Al3Sc (Pm-3m, #221), niobium atoms randomly occupying scandium lattice sites, defect-to-lattice-site ratio 2.9:100, corresponding to 12% of the scandium positions by PBEsol → density of states at the Fermi level 0.33 states/(eV atom)
Y-doped, O-deficient tetragonal HfO2 (P42/nmc) with Y on 6.25% of cation sites and compensating vacancies on 1.56% of O sites, epitaxially strained to the (111) plane of the polar phase at -2% biaxial strain, in its own lowest-energy orientation, single Hf30Y2O63 SQS by r2SCAN (remark: not checked against measurements; the tetragonal cell is distorted, and is tetragonal only on average) → computed band gap (counting any defect levels) 4.85 eV